First-principles data

At the HSE06 level, cubic zinc telluride shows a smallest vertical energy difference, up to 5 eV, between the electron band and the next band near the conduction band edge in HSE06 of 2.89 eV.
At the HSE06 level, Ba2SiTe4 (P21/m) shows a smallest vertical energy difference, up to 5 eV, between the electron band and the next band near the conduction band edge in HSE06 of 0.31 eV.